Al4GeO8 [C2/m], (001) surface, 7.6 Å film / PBE / electron affinity: 4.90 eV
GaSc3Zn2O8 [R-3m, no. 166] / PBEsol (remark: doubtful: it includes the strain energy of another functional's geometry) / energy of mixing from ZnGa2O4 and ZnSc2O4 in the Fd-3m structure: 24.89 meV/atom